{"formula": "YInTe2", "sg": "R-3m", "xc": "Boltzmann equation in r2SCAN+rVV10", "proportion of κ_L due to wave-like phonon tunnelling at 300 K (Boltzmann equation, r2SCAN) [%]": 5.73, "r2SCAN BTE mode-averaged phonon linewidth normalized by frequency at 300 K [%]": 3.23}